Computed values

When Ba2InTaS6 (P21/c, no. 14) is calculated with r2SCAN+rVV10, the 5p-projected electron count per Ba site in the occupied bands is 6.0, the VBM-referenced center of mass of the occupied Ba 5p partial DOS is -11.65 eV, the 5s-projected electron count per In site in the occupied bands is 0.9, the VBM-referenced center of mass of the occupied In 5s partial DOS is -6.78 eV, the 5p-projected electron count per In site in the occupied bands is 1.6 and the 5d-projected electron count per Ta site in the occupied bands is 3.5.
When BiInS (Pnma) is calculated with r2SCAN+rVV10, the energy separation between the two highest valence bands is 0.00 eV.